Calculated properties

According to MACE-MPA-0 (machine-learned potential), a sheet of Al2SeS has a lowest q = 0 optical phonon frequency ν_opt (minus sign if imaginary) of 70.99 1/cm.
According to DFT-PBEsol, Nb2AsP (space group Cc) (-0.8% biaxial strain in the (001) plane) has a theoretical energy band gap of 0.00 eV.
According to SevenNet-l3i5 (machine-learned potential), Sr2RuNbO6 (space group I4/m) has a lowest q = 0 optical phonon frequency ν_opt (minus sign if imaginary) of -34.13 1/cm.
At the WC+SOC level, GaAlPAs (space group R3m) (+1% biaxial strain in the (11-20) plane, other dimensions held) shows a theoretical lowest direct bandgap of 1.055 eV.